Calculated properties

formula & symmetry & case & method & smallest zinc–oxygen separation at maximum stress between atoms that were neighbours at zero strain [Å] & longest Zn-O distance at maximum stress among pairs that are neighbours in the undeformed lattice [Å] \\
\hline
hexagonal ZnO & P6$_3$mc & wurtzite structure, in tension along [10-10], other stresses relaxed & r2SCAN & 2.01 & 2.03 \\